Computed values

HfNbF6 in P4/mmm, P4/mmm order with 67% unlike pairs by DFT (r2SCAN) → mass density 4.518 g cm⁻³, mean nearest-neighbour distance 2.019 angstrom